Task: estimate the PBEsol ΔSCF on r²SCAN+rVV10 geometries result for a C atom (in a molecule with no bond to the surface; bonded to 3 C) of intact adsorbed benzaldehyde on hydroxyl-covered (0001) face of alpha-Al2O3 bearing 15.3 bridged OH groups per square nanometre (surface coverage 0.73 nm⁻²) (remark: its lab check passed, but had no case like this; less sure, as electrons probably drifted into a level that the hole pulls down).
Answer: binding energy Eb of the carbon 1s level with respect to the vacuum level of the surface without adsorbates (calibrated to one measured line) 289.77 eV

Task: estimate the PBEsol ΔSCF on r²SCAN+rVV10 geometries result for a C atom (in C4H10Al; bonded to 3 H and C; C-C 1.53 Å) of the adsorbed product of the step O-H* + AlEt3 → O-AlEt2* + C2H6 on amorphous Ta2O5 with 4.7 OH per nm² (coverage 0.79 per nm²) (remark: its lab check passed, but had no case like this; one small patch, and a learned potential made the glass; the surface is metastable, as it has a lower form; the product may have lower forms).
Answer: binding energy Eb of the carbon 1s level with respect to the vacuum level of the surface without adsorbates (calibrated to one measured line) 289.20 eV

Task: estimate the HSE06 ΔSCF on r²SCAN+rVV10 geometries result for a C atom (bonded to H and 2 C; one of 5 alike) of intact adsorbed aniline on hydroxylated m-HfO2(-111) surface with terminal OH, bridging OH and H2O coverages of 2.3, 2.3 and 2.3 nm⁻² (surface coverage 0.76 nm⁻²) (remark: its lab check passed, but had no case like this).
Answer: binding energy Eb of the carbon 1s level with respect to the vacuum level of the surface without adsorbates (calibrated to one measured line) 289.92 eV

Task: estimate the HSE06 ΔSCF on r²SCAN+rVV10 geometries result for a C atom (in a molecule with no bond to the surface; bonded to N and 3 C; one of 2 alike) of intact adsorbed Mo(NtBu)2(NMe2)2 on β-Si3N4(0001) with 6.0 NH2 and 6.0 NH per nm² (coverage 0.67 per nm²) (remark: its lab check passed, but had no case like this).
Answer: binding energy Eb of the carbon 1s level with respect to the vacuum level of the surface without adsorbates (calibrated to one measured line) 290.73 eV

Q: What does PBEsol ΔSCF on r²SCAN+rVV10 geometries give for a C atom (in C4H12NSi; bonded to 3 H and Si) of reacted SiMe2(NMe2)2 (split into C4H12NSi (on Ta), C2H5N (on Ta) and H (on Ta)) on pristine Ta(110) (surface coverage 0.81 nm⁻²) (remark: its lab check passed, but had no case like this; other products may be lower)?
A: The C 1s core-level binding energy (CLBE, Fermi-level reference, aligned to one measured peak) is 284.22 eV.

Q: What does HSE06 ΔSCF on r²SCAN+rVV10 geometries give for a C atom (bonded to 2 H, N and C; one of 4 alike) of intact adsorbed SiH2(NEt2)2 on bare Si(100), with buckled dimers (p(2×2)) (coverage 0.42 per nm²) (remark: its lab check passed, but had no case like this; partly dissociated, with a bond stretched by over 18%; at best metastable, as a reacted form is lower)?
A: The binding energy Eb of the carbon 1s level with respect to the vacuum level of the surface without adsorbates (calibrated to one measured line) is 290.60 eV.

Q: What does r²SCAN ΔSCF on r²SCAN+rVV10 geometries give for a surface C atom (bonded to 3 H, and to S of the adsorbate; 0.8 Å above the adsorbate-free surface's top heavy atom) beside reacted EtSH (split into C3H8S (with CH3 from the slab, with no bond to the surface) and H (on O)) on α-cristobalite SiO2(101) with a surface OCH3 density of 4.9 nm⁻² (surface coverage 0.61 nm⁻²) (remark: its lab check passed, but had no case like this; other products may be lower)?
A: The binding energy Eb of the carbon 1s level with respect to the vacuum level of the surface without adsorbates (calibrated to one measured line) is 290.17 eV.

Task: estimate the r²SCAN ΔSCF on r²SCAN+rVV10 geometries result for a C atom (bonded to 3 H and Si, and to Al of the surface; one of 2 alike) of intact adsorbed SiMe3Cl on AlN(0001) slab with three F adatoms per four first-layer Al atoms (surface coverage 1.00 nm⁻²) (remark: its lab check passed, but had no case like this; the slab has an unscreened polarization field; the slab's own field lowers the top's lines by roughly 0.55 eV against the substrate's; at best metastable, as a reacted form is lower; a bond of the surface opens).
Answer: binding energy Eb of the carbon 1s level with respect to the vacuum level of the surface without adsorbates (calibrated to one measured line) 290.80 eV

Task: estimate the PBEsol ΔSCF on r²SCAN+rVV10 geometries result for a C atom (in CH3; bonded to 3 H, and to Al of the surface) of the adsorbed product of the step OMe* → O* + CH3* (earlier: OMe is adsorbed alone) on bare Al(111) (coverage 0.91 per nm²) (remark: its lab check passed, but had no case like this; the product may have lower forms).
Answer: C 1s core-level binding energy (CLBE, Fermi-level reference, aligned to one measured peak) 283.44 eV

Task: estimate the PBEsol ΔSCF on r²SCAN+rVV10 geometries result for a C atom (in C2H5Zn; bonded to 2 H, C and Zn) of the adsorbed product of the step ZnEt2 → ZnEt* + Et* on pristine Ag(111) (surface coverage 0.87 nm⁻²) (remark: its lab check passed, but had no case like this; the product may have lower forms).
Answer: C 1s core-level binding energy (CLBE, Fermi-level reference, aligned to one measured peak) 283.38 eV

Task: estimate the r²SCAN ΔSCF on r²SCAN+rVV10 geometries result for a C atom (in C2H5; bonded to 2 H and C, and to Ti of the surface) of the adsorbed product of the step ZnEt2 → ZnEt* + Et* on clean TiN(100) surface (surface coverage 0.86 nm⁻²) (remark: its lab check passed, but had no case like this; the product may have lower forms).
Answer: C 1s core-level binding energy (CLBE, Fermi-level reference, aligned to one measured peak) 283.24 eV

Task: estimate the HSE06 ΔSCF result for an added C atom (bonded to 3 O at 1.26 to 1.30 Å; 0.2 Å into the amorphous In3GaZn2O8 from the interface) at C on O's site with added H (charge +7; 0.6 Å into the amorphous In3GaZn2O8 from the interface) in a stack of amorphous In3GaZn2O8 with an amorphous Al2O3 overlayer (remark: atoms' shifts narrowly missed their lab check; one small model of the interface; includes a wider rearrangement of the stack; an unsure alignment; atoms move off their sites).
Answer: C 1s photoelectron binding energy Eb (from the a-In3GaZn2O8 valence-band top, scale anchored to one experimental line) 288.58 eV

Task: estimate the PBEsol ΔSCF on r²SCAN+rVV10 geometries result for a C atom (in C2H5Ga; bonded to 2 H, C and Ga) of the adsorbed product of the step O-H* + O-GaEt2* → (O)2GaEt* + C2H6 (earlier: GaEt3 binds at O-H and loses Et as C2H6) on hydroxylated rutile SnO2(110) with 4.7 terminal and 4.7 bridging OH per nm² (surface coverage 0.78 nm⁻²) (remark: its lab check passed, but had no case like this; the product may have lower forms).
Answer: binding energy Eb of the carbon 1s level with respect to the vacuum level of the surface without adsorbates (calibrated to one measured line) 289.20 eV

Q: What does r²SCAN ΔSCF on r²SCAN+rVV10 geometries give for a C atom (in CH3; bonded to 3 H, and to Ge of the surface) of reacted InMe3 (split into C2H6In (on O) and CH3 (on Ge)) on OH- and H-passivated Ge(100)-2×1 (one of each per dimer, OH lining one side of the row and H the other) (surface coverage 0.78 nm⁻²) (remark: its lab check passed, but had no case like this; other products may be lower)?
A: The binding energy Eb of the carbon 1s level with respect to the vacuum level of the surface without adsorbates (calibrated to one measured line) is 288.84 eV.

Task: estimate the HSE06 ΔSCF on r²SCAN+rVV10 geometries result for a C atom (in C4H12N2Sn; bonded to 3 H and N; one of 4 alike) of the adsorbed product of the step O-H* + O-Sn(NMe2)3* → (O)2Sn(NMe2)2* + HNMe2 (earlier: Sn(NMe2)4 binds at O-H and loses NMe2 as HNMe2) on amorphous InGaZnO4 with 6.9 OH per nm² (coverage 0.86 per nm²) (remark: its lab check passed, but had no case like this; one small patch, and a learned potential made the glass; the surface is metastable, as it has a lower form; the product may have lower forms).
Answer: binding energy Eb of the carbon 1s level with respect to the vacuum level of the surface without adsorbates (calibrated to one measured line) 289.99 eV

Q: What does PBEsol ΔSCF on r²SCAN+rVV10 geometries give for a C atom (bonded to H, 2 C and Mo, and to Ru of the surface; C-C 1.47 Å, C-Mo 2.41 Å, C-surface Ru 2.25 Å) of intact adsorbed Mo(C6H6)2 on pristine Ru(0001) (surface coverage 0.99 nm⁻²) (remark: its lab check passed, but had no case like this; partly dissociated, with a bond stretched by over 18%; at best metastable, as a reacted form is lower)?
A: The C 1s core-level binding energy (CLBE, Fermi-level reference, aligned to one measured peak) is 284.46 eV.

Q: What does PBEsol ΔSCF on r²SCAN+rVV10 geometries give for a surface C atom (bonded to 3 C, and to C of the adsorbate; level with the adsorbate-free surface's top heavy atom) beside reacted acetic acid (split into C2H3O2 (on C) and H (on C)) on bare diamond(100), with symmetric dimers (2×1) (coverage 0.99 per nm²) (remark: other products may be lower)?
A: The binding energy Eb of the carbon 1s level with respect to the vacuum level of the surface without adsorbates (calibrated to one measured line) is 290.52 eV and the C 1s chemical shift referenced to the substrate's own C 1s line is -0.54 eV.

Task: estimate the r²SCAN ΔSCF on r²SCAN+rVV10 geometries result for a C atom (in CO; bonded to O, and to 3 Cu of the surface) of the adsorbed product of the step CCTBA → CO* + C11H10Co2O5* (CCTBA dissociates at its Co-C bond) on pristine Cu(111) (surface coverage 1.14 nm⁻²) (remark: its lab check passed, but had no case like this; the product may have lower forms).
Answer: C 1s core-level binding energy (CLBE, Fermi-level reference, aligned to one measured peak) 285.62 eV

Task: estimate the HSE06 ΔSCF on r²SCAN+rVV10 geometries result for a C atom (in C6H16N2Zr; bonded to 2 H, N and C; one of 2 alike) of the adsorbed product of the step O-H* + O-Zr(NEtMe)3* → (O)2Zr(NEtMe)2* + HNEtMe (earlier: Zr(NEtMe)4 binds at O-H and loses NEtMe as HNEtMe) on hydroxyl-terminated hexagonal La2O3(0001) with a surface OH density of 10.0 nm⁻² (surface coverage 0.83 nm⁻²) (remark: its lab check passed, but had no case like this; one of several forms of this termination; the surface is metastable, as it has a lower form; the product may have lower forms; a little less sure, as it converged slowly).
Answer: binding energy Eb of the carbon 1s level with respect to the vacuum level of the surface without adsorbates (calibrated to one measured line) 289.18 eV

Q: What does PBEsol ΔSCF on r²SCAN+rVV10 geometries give for a C atom (bonded to H, N and C; one of 2 alike) of intact adsorbed pyridine on hydroxylated wurtzite ZnO(0001), with 5.6 bridging OH per nm² (coverage 0.92 per nm²) (remark: the slab has an unscreened polarization field; the slab's own field lowers the top's lines by roughly 0.2 eV against the substrate's; a bond of the surface opens; less sure, as electrons probably drifted into a level that the hole pulls down)?
A: The binding energy Eb of the carbon 1s level with respect to the vacuum level of the surface without adsorbates (calibrated to one measured line) is 289.78 eV.

Q: What does HSE06 ΔSCF on r²SCAN+rVV10 geometries give for a C atom (bonded to 3 H and N; C-N 1.45 Å; one of 6 alike) of intact adsorbed Hf(NMe2)4 on Cl:Si0.5Ge0.5(100)-(2×1) with both atoms of every dimer singly Cl-terminated (surface coverage 0.82 nm⁻²) (remark: its lab check passed, but had no case like this; one random arrangement of the alloy; at best metastable, as a reacted form is lower)?
A: The binding energy Eb of the carbon 1s level with respect to the vacuum level of the surface without adsorbates (calibrated to one measured line) is 291.04 eV.

Task: estimate the HSE06 ΔSCF on r²SCAN+rVV10 geometries result for a C atom (in C3H9O3Ti; bonded to 3 H and O; one of 3 alike) of the adsorbed product of the step O-H* + Ti(OMe)4 → O-Ti(OMe)3* + MeOH on hydroxyl-covered anatase TiO2(001) with a terminal OH density of 4.7 × 10¹⁴ cm⁻² (surface coverage 0.78 nm⁻²) (remark: its lab check passed, but had no case like this; the real surface's full reconstruction is left out; the product may have lower forms).
Answer: binding energy Eb of the carbon 1s level with respect to the vacuum level of the surface without adsorbates (calibrated to one measured line) 291.82 eV

Q: What does RPBE ΔSCF on r²SCAN+rVV10 geometries give for a C atom (bonded to H, 2 C and Ru; one of 4 alike) of intact adsorbed (2,4-dimethylpentadienyl)(ethylcyclopentadienyl)ruthenium on pristine Mo(110) (surface coverage 0.89 nm⁻²) (remark: its lab check passed, but had no case like this; partly dissociated, with a bond stretched by over 18%; a charge-transfer final state, so the main line may lie higher)?
A: The C 1s core-level binding energy (CLBE, Fermi-level reference, aligned to one measured peak) is 284.65 eV.

Task: estimate the PBEsol ΔSCF on r²SCAN+rVV10 geometries result for a C atom (bonded to 3 H and N; one of 4 alike) of intact adsorbed Zr(NEtMe)4 on clean m-ZrO2(-111) (surface coverage 0.75 nm⁻²) (remark: its lab check passed, but had no case like this).
Answer: binding energy Eb of the carbon 1s level with respect to the vacuum level of the surface without adsorbates (calibrated to one measured line) 290.09 eV